Simulation summary

compound & symmetry & theory & density of states at the Fermi level [per eV per atom] \\
\hline
intermetallic YMg$_{15}$ & P$\bar{6}$m2, hexagonal & r2SCAN meta-GGA & 0.44 \\
Zr2NiRh5 & Pbam & r2SCAN meta-GGA & 0.80 \\
calcium manganese palladium antimonide Ca$_{2}$MnPd$_{3}$Sb$_{4}$ & P$\bar{4}$m2, tetragonal & r2SCAN meta-GGA & 0.38 \\
Sc12TiAl3 & P4/mmm & r2SCAN meta-GGA & 0.87 \\
MgZrPdCu & F-43m & r2SCAN meta-GGA & 0.73 \\
intermetallic CaMgIn & Pnma, orthorhombic & r2SCAN meta-GGA & 0.57 \\
Sr2CaMg5 & I4/mmm & r2SCAN meta-GGA & 0.78 \\
intermetallic Ti$_{4}$CoGa$_{3}$ & P4/mmm, tetragonal & r2SCAN meta-GGA & 0.64 \\